First-principles data

B1 zirconium mononitride, (110)-oriented surface, 8.1 Å thick film
functional: LDA (VWN)
remark: doubtful: it includes the strain energy of another functional's geometry
surface formation energy: 3.08 J m-2

CsHClF (space group Ima2), S substituting for Cl, 1 in 8
functional: PBEsol
calculated largest energy gap near the Fermi level: 3.145 eV
calculated HOMO-LUMO energy gap ΔEHL: 0.618 eV

Sn3SeS2O3, sheet
functional: PBEsol
nearest-neighbor distance averaged over all atoms: 2.258 Å
thickness excluding van der Waals radii: 3.282 Å
unit-cell parameter a: 5.912 Å
unit-cell edge length b: 5.924 Å
avg. distance from Se to its 3 NNs: 2.646 Å
avg. distance from O to its 3 NNs: 2.128 Å

Pb6Zr3Ti3O17Cl (space group Cm)
functional: HSE06
calculated largest energy gap near the Fermi level: 3.466 eV
calculated HOMO-LUMO energy gap ΔEHL: 0.000 eV

Ga2AlAs2Sb (space group Imm2), (010)-oriented surface, 6.2 Å thick film
functional: LAK
remark: doubtful: it includes the strain energy of another functional's geometry
surface formation energy: 0.69 J m-2

potassium trifluorozincate fluoroperovskite, Cd_Zn center, site fraction 1/8
functional: r²SCAN
calculated largest energy gap near the Fermi level: 4.404 eV
calculated HOMO-LUMO energy gap ΔEHL: 4.404 eV

ordered Zr0.25Ti0.75N (space group C2/m), (010)-oriented surface, 6.1 Å thick film
functional: PBE
E_vac − EF: 3.13 eV

In3GaSe4 (space group Cm), sheet, 2 layers
functional: HSE06@PBE
remark: doubtful
electron affinity (EA): 4.21 eV

ordered W0.25Mo0.75N (space group P-6m2), Mo_W[0] center, 32-atom cell, chemical potentials of the pure elements
functional: rev-vdW-DF2
remark: doubtful: it includes the strain energy of another functional's geometry
defect formation enthalpy ΔHf: -0.25 eV

PtS2 (space group P-3m1), sheet, 3 layers
functional: HSE06
IP: 5.84 eV

ordered AlAs0.25P0.75 (space group P-43m)
functional: LDA
longitudinal wave speed cL in a polycrystal: 7.243 km/s
S-wave velocity of the polycrystalline material: 4.063 km/s
Debye temperature from elastic constants: 489.9 K

GeSb2Te4 (space group R3m), sheet, 1 layer
functional: r2SCAN+rVV10
remark: doubtful
electron affinity (EA): 4.17 eV